DFT results

crystal & method & remark & ΔE$_{rxn}$ (species adsorbed separately) [eV] \\
\hline
elementary step CH$_{3}$OH* → CH$_{3}$O* + H* at the Al/Ir-terminated (110) surface of IrAl & rev-vdW-DF2 & not checked against measurements & -0.70 \\